At the scalar-relativistic r²SCAN level, the C + P system (two neutral atoms in free space) (in the lowest electronic state located) shows a splitting between the two lowest-energy electron configurations found (R = 0.07 Å) of 0.04 eV, a splitting between the two lowest-energy electron configurations found (R = 0.1 Å) of 0.31 eV, a splitting between the two lowest-energy electron configurations found (R = 0.125 Å) of 0.67 eV, a splitting between the two lowest-energy electron configurations found (R = 0.15 Å) of 0.51 eV, a splitting between the two lowest-energy electron configurations found (R = 0.2 Å) of 0.63 eV and a splitting between the two lowest-energy electron configurations found (R = 0.8 Å) of 0.85 eV.
At the scalar-relativistic r²SCAN level, the Sc + Rb system (two neutral atoms in free space) (in the lowest electronic state located) shows a splitting between the two lowest-energy electron configurations found (R = 0.9 Å) of 0.06 eV, a splitting between the two lowest-energy electron configurations found (R = 1 Å) of 0.05 eV, a splitting between the two lowest-energy electron configurations found (R = 1.1 Å) of 0.15 eV, a splitting between the two lowest-energy electron configurations found (R = 1.2 Å) of 0.33 eV, a splitting between the two lowest-energy electron configurations found (R = 1.4 Å) of 0.23 eV and a splitting between the two lowest-energy electron configurations found (R = 1.5 Å) of 0.01 eV.
At the scalar-relativistic r²SCAN level, the Rb + Sn system (two neutral atoms in free space) (in the lowest electronic state located) shows a splitting between the two lowest-energy electron configurations found (R = 0.3 Å) of 0.42 eV, a splitting between the two lowest-energy electron configurations found (R = 0.35 Å) of 0.32 eV, a splitting between the two lowest-energy electron configurations found (R = 0.4 Å) of 0.15 eV, a splitting between the two lowest-energy electron configurations found (R = 0.5 Å) of 0.50 eV, a splitting between the two lowest-energy electron configurations found (R = 0.6 Å) of 0.15 eV and a splitting between the two lowest-energy electron configurations found (R = 0.7 Å) of 0.21 eV.
According to scalar-relativistic r²SCAN, an isolated pair of neutral Be and La atoms (lowest electronic state found) has a splitting between the two lowest-energy electron configurations found (R = 1.8 Å) of 0.17 eV, a splitting between the two lowest-energy electron configurations found (R = 2 Å) of 0.10 eV, a splitting between the two lowest-energy electron configurations found (R = 2.2 Å) of 0.30 eV and a splitting between the two lowest-energy electron configurations found (R = 2.4 Å) of 0.29 eV.
According to scalar-relativistic r²SCAN, the Nb + Cd system (two neutral atoms in free space) (in the lowest electronic state located) has a splitting between the two lowest-energy electron configurations found (R = 1.4 Å) of 0.74 eV, a splitting between the two lowest-energy electron configurations found (R = 1.5 Å) of 0.75 eV, a splitting between the two lowest-energy electron configurations found (R = 1.6 Å) of 0.80 eV, a splitting between the two lowest-energy electron configurations found (R = 1.8 Å) of 0.83 eV, a splitting between the two lowest-energy electron configurations found (R = 2 Å) of 0.74 eV and a splitting between the two lowest-energy electron configurations found (R = 2.2 Å) of 0.37 eV.
At the scalar-relativistic r²SCAN level, the Ru + I system (two neutral atoms in free space) (in the lowest electronic state located) shows a splitting between the two lowest-energy electron configurations found (R = 1.1 Å) of 0.07 eV, a splitting between the two lowest-energy electron configurations found (R = 1.2 Å) of 0.22 eV, a splitting between the two lowest-energy electron configurations found (R = 1.3 Å) of 0.97 eV, a splitting between the two lowest-energy electron configurations found (R = 1.4 Å) of 0.11 eV, a splitting between the two lowest-energy electron configurations found (R = 1.5 Å) of 0.14 eV and a splitting between the two lowest-energy electron configurations found (R = 1.6 Å) of 0.33 eV.
At the scalar-relativistic r²SCAN level, the As + Mo system (two neutral atoms in free space) (in the lowest electronic state located) shows a splitting between the two lowest-energy electron configurations found (R = 0.3 Å) of 0.97 eV, a splitting between the two lowest-energy electron configurations found (R = 0.35 Å) of 0.12 eV, a splitting between the two lowest-energy electron configurations found (R = 0.4 Å) of 0.16 eV, a splitting between the two lowest-energy electron configurations found (R = 0.5 Å) of 0.58 eV, a splitting between the two lowest-energy electron configurations found (R = 1.2 Å) of 0.05 eV and a splitting between the two lowest-energy electron configurations found (R = 1.3 Å) of 0.29 eV.
At the scalar-relativistic r²SCAN level, the Li + Mn system (two neutral atoms in free space) (in the lowest electronic state located) shows a splitting between the two lowest-energy electron configurations found (R = 1.2 Å) of 0.14 eV, a splitting between the two lowest-energy electron configurations found (R = 1.3 Å) of 0.26 eV, a splitting between the two lowest-energy electron configurations found (R = 1.4 Å) of 0.52 eV, a splitting between the two lowest-energy electron configurations found (R = 1.5 Å) of 0.79 eV, a splitting between the two lowest-energy electron configurations found (R = 1.6 Å) of 0.80 eV and a splitting between the two lowest-energy electron configurations found (R = 1.8 Å) of 0.56 eV.
According to scalar-relativistic r²SCAN, the Fe + Lu system (two neutral atoms in free space) (in the lowest electronic state located) has a splitting between the two lowest-energy electron configurations found (R = 0.3 Å) of 0.42 eV, a splitting between the two lowest-energy electron configurations found (R = 0.35 Å) of 0.79 eV, a splitting between the two lowest-energy electron configurations found (R = 0.4 Å) of 0.58 eV, a splitting between the two lowest-energy electron configurations found (R = 0.45 Å) of 0.44 eV, a splitting between the two lowest-energy electron configurations found (R = 0.5 Å) of 0.22 eV and a splitting between the two lowest-energy electron configurations found (R = 0.6 Å) of 0.48 eV.
At the scalar-relativistic r²SCAN level, the Mg + I system (two neutral atoms in free space) (in the lowest electronic state located) shows a splitting between the two lowest-energy electron configurations found (R = 0.4 Å) of 0.41 eV, a splitting between the two lowest-energy electron configurations found (R = 0.5 Å) of 0.35 eV and a splitting between the two lowest-energy electron configurations found (R = 0.6 Å) of 0.57 eV.
According to scalar-relativistic r²SCAN, the N + S system (two neutral atoms in free space) (in the lowest electronic state located) has a splitting between the two lowest-energy electron configurations found (R = 0.15 Å) of 0.62 eV, a splitting between the two lowest-energy electron configurations found (R = 0.6 Å) of 0.36 eV and a splitting between the two lowest-energy electron configurations found (R = 0.7 Å) of 0.86 eV.
According to scalar-relativistic r²SCAN, the I + Os system (two neutral atoms in free space) (in the lowest electronic state located) has a splitting between the two lowest-energy electron configurations found (R = 1.5 Å) of 0.35 eV, a splitting between the two lowest-energy electron configurations found (R = 1.6 Å) of 0.17 eV, a splitting between the two lowest-energy electron configurations found (R = 1.8 Å) of 0.52 eV, a splitting between the two lowest-energy electron configurations found (R = 2 Å) of 0.59 eV, a splitting between the two lowest-energy electron configurations found (R = 2.2 Å) of 0.40 eV and a splitting between the two lowest-energy electron configurations found (R = 2.4 Å) of 0.20 eV.